First-principles data

Compound; Symmetry; Case; Functional; Remark; Hole conductivity effective mass (directional harmonic mean) [m_e]
trigonal ordered In0.5Ga0.5Se; P-3m1; -; DFT-LDA; doubtful: the gap is so narrow that the bands may be inverted; 0.076
MgCd2ZnTe4; Cm; -; revPBE+D3(BJ); -; 0.231
W2MoTe2S2Se2; -; sheet; revTPSS; doubtful; 0.522
Ba6SnSiO10; I-42m; -; r2SCAN meta-GGA; doubtful; 1.271
SiSSe; P3m1; -; PBEsol+D3(BJ); -; 0.518
SnPt3S8; P-3m1; sheet, 1 layer; PBE+D3(BJ); -; 0.659
cubic ordered Cs0.75Rb0.25H; Pm-3m; -; GGA-PBE; -; 0.650
monoclinic In2SnSiO7; Cm; -; GGA-PBEsol; doubtful; 2.198
orthorhombic ordered ScTa0.5Nb0.5O4; C222; -; GGA-PBE; doubtful; 1.850
Pb3SnI8; P2/m; -; PBE+D3; -; 1.025
BN; P-6m2; sheet, 1 layer; GLLB-SC; -; 0.776
tetragonal Bi2ZnS4; I-42d; -; GGA-PBE; -; 2.427